crystal	space group	case	functional	remark	result
Si(110), with one H on each top Si atom	-	etch step F2(g) → F (on the site's neighbour Si) + F (on the site's own Si), with the surface's Si-Si parted (the first reaction of F2 near the Si-Si back bond of (*Si)(*SiH)SiF2; once the site has reacted with 1 HF), 1.25 nm² cell	HSE06-D3(BJ)//r²SCAN+rVV10 with a ωB97M-V cluster correction	r2SCAN+rVV10 missed its lab check on barriers; another bond may react more easily; its electronic state is in doubt; the saddle may be that of another motion	activation energy from the adsorbed state 0.01 eV; TS energy relative to isolated reactants -0.07 eV; reverse barrier height 7.60 eV; largest energy rise from any state to a later one on the reaction profile (overall barrier) 0.01 eV
CH₃CH₂I(a) → C₂H₅(a) + I(a) on Ir(111) precovered with 1.9 hexafluoroacetylacetonato ligands/nm²	-	1.61 nm² cell, hfac: hexafluoroacetylacetonate	optB88-vdW//rev-vdW-DF2	the same calculation in rev-vdW-DF2 missed its lab check on clean surfaces' barriers; further bonds break past the saddle	transition-state energy relative to the adsorbed reactant 0.38 eV; activation barrier for the back reaction starting from separately adsorbed products 1.43 eV
Ge(100)-(2×1), with one H on each dimer atom	-	etch step (*Ge)2(*GeH)Ge• + SF4(g) → (*Ge)2(*GeH)GeF + SF3(g) (the dangling bond taking F from SF4), 1.28 nm² cell	HSE06-D3(BJ)//r²SCAN+rVV10 with a ωB97M-V cluster correction	not checked against measurements	pre-reaction adsorption energy (negative = favorable) -0.19 eV
the aqueous cleavage of the Si-Ge bond of Si(GeH3)(OH)2-GeH3 (a cluster model of SiGe) by water	-	1 further explicit water, in pure water, direct path with no adduct	r²SCAN-D4/SMD//B3LYP-D4	this method missed its lab check	free energy of the pre-reaction complex with respect to the isolated reactants at 25 °C 6.9 kJ/mol; Gibbs free energy ΔG of transition state 1 (where Si–O forms, Si–Ge breaks and H is transferred) relative to the reactants at infinite separation at 25 °C 79.6 kJ/mol; intermediate free energy referenced to the free reactants (bond broken, entering group bonded to the centre, 25 °C) 71.4 kJ/mol; free energy of the hydrogen-transfer transition state TS2 with respect to the isolated reactants at 25 °C 72.0 kJ/mol; Gibbs free energy change from the separated reactants to the product complex at 25 °C -82.6 kJ/mol
rutile SnO2	P42/mnm	Cu on Sn's site, charge -1, 2 unpaired electrons	HSE06	-	smallest eigenvalue of the on-site force-constant matrix of Cu 13.7 eV/Å²; Cu self-force constant in the principal direction of intermediate stiffness 13.9 eV/Å²; largest eigenvalue of the on-site force-constant matrix of Cu 19.9 eV/Å²
(101) surface of α-cristobalite SiO₂ with 4.9 Q³ silanols/nm²	-	band of the Si-O stretch of OH bonded to Si (mixed with the bend of OH bonded to Si; motion of the slab's own bonds; the higher in wavenumber of 2 such; one mode per cell) at the reacting site before the step O-MoOCl3* + H2S → O-MoOCl2(SH)* + HCl (earlier: MoOCl4 binds at O-H and loses Cl as HCl), lateral cell size 1.6 nm²	rev-vdW-DF2	such values missed their lab check in r2SCAN+rVV10	harmonic normal-mode frequency 913 cm⁻¹
β2(2×4) InAs (001) slab with an otherwise bare surface	-	reaction H2(g) + Cl* → H* + HCl(g) (exchange with a surface group; the molecule's H atom bonds to the surface group's Cl atom, and the rest of the molecule stays on the surface) at a surface In atom at the trench's edge, neighbouring As site occupied by H, cell area 2.96 nm²	HSE06-D3(BJ)//r²SCAN+rVV10	not checked against measurements	adsorption energy prior to reaction, negative for binding -0.10 eV; E(separated products) − E(separated reactants) 1.21 eV; product-complex energy relative to the separated reactants (products adsorbed, not yet desorbed) 0.86 eV; E_des of the gaseous product 0.35 eV
bare β-Si3N4(10-10)	-	F atom (bonded to H, and to Si of the surface) of intact adsorbed HF, coverage 0.76 per nm²	r²SCAN ΔSCF on r²SCAN+rVV10 geometries	its lab check passed, but had no case like this; at best metastable, as a reacted form is lower; less sure, as electrons probably drifted into a level that the hole pulls down	F 1s binding energy (referenced to the vacuum level of the adsorbate-free surface, calibrated to one measured line) 695.91 eV
hydroxyl-terminated wurtzite ZnO(0001) with bridging OH at a surface density of 5.6 nm⁻²	-	surface O atom (bonded to H and 2 Zn; accepting an H bond from O; 0.2 Å above the adsorbate-free surface's top heavy atom) beside reacted ZnEt2 (split into C2H5Zn (on O) and C2H5 (on Zn)), adsorbed at an areal density of 0.92/nm²	PBEsol ΔSCF on r²SCAN+rVV10 geometries	its lab check passed, but had no case like this; the slab has an unscreened polarization field; the slab's own field lowers the top's lines by roughly 0.2 eV against the substrate's; other products may be lower	O 1s binding energy (referenced to the vacuum level of the adsorbate-free surface, calibrated to one measured line) 534.68 eV; oxygen 1s core-electron binding energy shift (ΔCEBE) from the same level in the substrate 1.15 eV
reaction RuCp2* → Ru(cyclo[CCHCHCHCH])(Cp)* + H* on Ru(10-15) precovered with 8.9 O per nm²	-	simulation cell of 1.69 nm² in the surface plane	r²SCAN+rVV10//rev-vdW-DF2	the same calculation in rev-vdW-DF2 missed its lab check on clean surfaces' barriers; the layer has a lower arrangement that the search missed; the layer rearranges into a higher form than its reference, and a lower one may exist; the search may have missed a lower arrangement of the layer	transition-state energy relative to the gas-phase reactant -2.02 eV
Ti2AlN	P63/mmc	Au on Ti's site	r2SCAN	not checked against measurements	solution energy of Au relative to bulk Au and bulk Ti 2.87 eV
hexagonal La₂O₃	P3̄m1, #164	Zn incorporated on the La sublattice (Zn(La)), charge +1, spin 1, about Cs symmetry, nucleus: La with 7 O at 2.34 to 2.77 Å, 2.76 Å from the atom with the most spin	PBEsol on HSE06 geometries	a lower, rearranged state exists	Voronoi spin population of the atom -0.010 electrons
F occupying the oxygen site in amorphous 5:1:3 In-Ga-Zn oxide	-	averaged across sites	HISS + transition-state theory with r²SCAN prefactors	a learned potential made the glass; not checked against measurements; a lower hop is often missed; one hop doesn't show how mobile it is	log10(rate/s⁻¹) of the lowest-barrier F hop to a new site, q = +1, T = 100 °C -8.4; log10(rate/s⁻¹) of the lowest-barrier F hop to a new site, q = +1, T = 250 °C -2.2; log10(rate/s⁻¹) of the lowest-barrier F hop to a new site, q = +1, T = 400 °C 1.2
H_i near the a-La₂O₃/a-SiO₂ interface	-	site in a-La₂O₃ at 1.8 Å from interface no. 2, bound to 1 O in the +1 state and to 3 La in the -1 state	HSE06	one site in one model; includes a wider rearrangement of the stack; not converged with the cell's size; this method missed its lab check; includes rebonding	total mass-weighted displacement, +1/-1 31.2 amu^½ Å
AlN	-	Ge incorporated on the Al sublattice complexed with C incorporated on the N sublattice (Ge(Al)–C(N)), charge -1, spin 1/2, about Cs symmetry, nucleus: N with 3 Al at 1.86 to 1.87 Å and 1 Ge at 2.05 Å, 2.05 Å from the atom with the most spin	HSE06	this charge is never the stable one	atomic p spin population ρ_p (PAW sphere) 0.070 electrons
decomposition of SiH₃CH₃* to SiH₂CH₃* + H* on Ru/Si-terminated RuSi(110) in the CsCl structure type, preloaded with 7.2 Cl/nm²	-	simulation cell of 0.97 nm² in the surface plane	optB88-vdW//rev-vdW-DF2	the same calculation in rev-vdW-DF2 missed its lab check on clean surfaces' barriers; the surface itself rearranges; the layer rearranges into a higher form than its reference, and a lower one may exist	activation barrier for the back reaction starting from separately adsorbed products 0.35 eV; transition-state energy relative to the gas-phase reactant -0.42 eV; ΔE_a,app (covered − clean), with gas-phase reference states 0.68 eV